Simulation summary

Compound, Space group, Theory, Fröhlich polaron constant α of conduction electrons, Electron polaron binding energy [meV], Electron polaron mass [m_0], Fröhlich electron-phonon coupling parameter for holes, Eb (hole polaron) [meV], Polaron effective mass mp* (holes) [m_0]
InS, R-3m, r²SCAN+rVV10 and r²SCAN, 0.370, 14, 0.19, 0.735, 29, 0.45